DFT results

Calculations on H atoms dispersed at random in the lattice interstices of NiSi<sub>2</sub> (space group Fm-3m, no. 225) (defect-to-lattice-site ratio 5.8:100, frozen ions, orientationally averaged) with r²SCAN + Kubo-Greenwood on PBEsol geometries (remark: not checked against measurements; the extrapolation to zero broadening is over 20% unsure; may be somewhat high, as the method gives the perfect crystal a resistivity too) yield a residual resistivity ρ<sub>0</sub> of 9.1 μΩ·cm and a specific residual resistivity of the defects ρ<sub>0</sub>/c of 1.6 μΩ cm per % of sites. Calculations on substitutional Ga on the C site in 3C-SiC (1E20 defects/cc, defect charge -1, free-carrier scattering off) with HSE06 (partly with r²SCAN force constants) + T-matrix and Boltzmann transport (remark: the same calculation in r2SCAN missed its lab check on dopants that give free carriers; the defect's scattering is probably a little low; may not be converged in the phonon mesh) yield a lattice thermal conductivity suppression (1 − κ<sub>L</sub>/κ<sub>L</sub>,0) at 300 K of 61 % and a 300 K thermal resistivity rise due to defects of 2.9 m K/kW. Calculations on one impact of a neutral 6.8 eV Xe atom on pristine Pt(111) (incident angle 45° (0° = normal), undeflected path 1.08 Å from one Pt and 1.87 Å from a second, both in the topmost layer, sample at 0 K) with r²SCAN molecular dynamics (remark: not checked against measurements; one trajectory, not a mean) yield a no. of slab bonds still broken at the end of 0.00. With ωB97M(2)//PBE0-D3(BJ), we obtain for the gas-phase reaction TaCl5 + NH3 → TaCl4(NH2) + HCl (remark: not checked against measurements) a ΔH<sub>rxn</sub> at 298 K of 12.5 kJ/mol. With r2SCAN, we obtain for a Zn atom (bonded to 5 O; 3.55 Å from the defect) at interstitial H (charge -1; as H on metal; nearest metals In at 1.8 Å, Zn at 1.9 Å, Zn at 1.9 Å, Zn at 2.3 Å and Ga at 3.2 Å) in amorphous In-Ga-Zn oxide (In:Ga:Zn = 2:1:1) (remark: such values missed their lab check; a learned potential made the glass; usually not the lowest form at this charge) a ⁶⁷Zn C_Q of -24.4 MHz and an EFG tensor asymmetry of 0.47. With LAK ΔSCF on r²SCAN geometries, we obtain for a Ga atom (neighbours O at 1.82, 1.83 and 1.85 Å; H at 1.63 Å; nearest metal Zn at 2.70 Å; 1.63 Å from the defect) at an O vacancy holding two H (charge +2; as one H on metal and a hydroxyl; the missing O was bonded to 1 In, 1 Ga and 1 Zn; nearest metals Zn at 1.9 Å, Ga at 2.0 Å, In at 2.5 Å, Ga at 2.7 Å and Ga at 3.1 Å) in InGaZnO<sub>4</sub> in the amorphous state (remark: not checked against measurements; a learned potential made the glass; without the cell's charged background, about 0.2 eV higher per unit of positive charge) a Ga 2p binding energy relative to the average for gallium in the defect-free film of 0.16 eV. With rev-vdW-DF2, we obtain for S_Si in NbSi<sub>2</sub>(10-12) (Si-terminated, top-plane site) a signed vertical distance of S above the clean slab's top atoms of 0.06 Å, a distance of S from the ideal lattice position of 0.16 Å, a r(S–nearest Nb) of 2.54 Å, a r(S–nearest Si) of 2.64 Å, an AIM atomic charge q_S of -0.91 e and a largest shift in a host atom's position of 0.12 Å. With HSE06, we obtain for an O vacancy holding one H in amorphous In2O3 (remark: a learned potential made the glass; not checked against measurements; only 7 of 21 sites gave a value; leaves out levels buried in the valence band; some of its traps are shallow in r2SCAN, and may ionise in a larger cell) a standard deviation over sites of the occupied Kohn-Sham defect level, charge -1 of 0.33 eV. With scalar-relativistic r²SCAN, we obtain for the Ti–Cu pair (neutral atoms, isolated) (lowest-energy state found, separate α and β spatial orbitals) a spin-squared expectation value ⟨S²⟩ at 0.2 Å of 3.76, a spin-squared expectation value ⟨S²⟩ at 0.25 Å of 3.76, a spin-squared expectation value ⟨S²⟩ at 0.3 Å of 3.76, a spin-squared expectation value ⟨S²⟩ at 0.35 Å of 0.76, a spin-squared expectation value ⟨S²⟩ at 0.4 Å of 0.76 and a spin-squared expectation value ⟨S²⟩ at 0.45 Å of 0.77. Calculations on the gas-phase reaction GeMe3(OEt) → GeMe2(OEt) + Me with CCSD(T)//PBE0-D3(BJ) yield a DH_298 (bond dissociation enthalpy) of 338.7 kJ/mol. Calculations on HF<sub>2</sub>⁻-induced rupture of the Si–Si bond in the model SiGe cluster SiH<sub>2</sub>(OH)-Si(SiH<sub>3</sub>)<sub>2</sub>GeH<sub>3</sub> in water (associative alternative to the lowest reaction path identified, at 1 M etchant with 3 more explicit waters) with r²SCAN-D4/SMD//B3LYP-D4 (remark: this method missed its lab check; rough, as a constrained structure stands in for a saddle) yield a maximum Gibbs energy rise from the reactants or any minimum to a later transition state at 25 °C of 80.4 kJ/mol. Calculations on Ge in place of one Si atom 3.1 Å below the Si-terminated C54-TiSi2(111) surface (axes a < b < c) with rev-vdW-DF2 (remark: this method missed its lab check on pure metals; the clean surface is partly reconstructed) yield a Ge-for-Si substitution energy vs. solid germanium and silicon of 0.29 eV and a segregation energy ΔE<sub>seg</sub> referenced to a like site 4.4 Å beneath the surface (negative values favour this site) of -0.01 eV.